Simulation summary

a-InGaZnO4 (cooling rate 3 K/ps), O atom (bonded to 1 In, 1 Ga and 2 Zn; 2.99 Å from the defect) at an O vacancy holding one H (charge -1; as H on metal; the missing O was bonded to 1 Ga and 3 Zn; nearest metals Zn at 2.0 Å, Ga at 2.0 Å, In at 2.1 Å, Zn at 2.8 Å and Ga at 2.9 Å) by LAK on r2SCAN geometries (remark: such values missed their lab check; a learned potential made the glass; metals trap two of the electrons, and in HSE06 such forms are almost never as stable as charge +1) => quadrupole coupling C_Q of ¹⁷O -1.74 MHz